DFT results

Within r²SCAN, BCuTa4 (P4/mcc, No. 124) is found to have an elastic constant (C11) of 355 GPa, an elastic constant (C12) of 172 GPa, an elastic constant (C13) of 157 GPa, an elastic constant (C33) of 367 GPa, an elastic constant (C44) of 132 GPa and an elastic constant (C66) of 141 GPa.
Ni2Rh3Ir2 (P-1) was studied in r²SCAN, where its elastic constant (C45) equals 22.5 GPa, its elastic constant (C46) equals 13.9 GPa and its elastic constant (C56) equals 11.9 GPa.
Within r²SCAN, In2NNi6 (Fm-3m, No. 225) is found to have an elastic constant (C11) of 223 GPa, an elastic constant (C12) of 153 GPa and an elastic constant (C44) of 75.8 GPa.
Within r2SCAN+rVV10, Br6Hg3Se2Zr (P2_1/c, No. 14) is found to have an elastic constant (C46) of -4.0 GPa.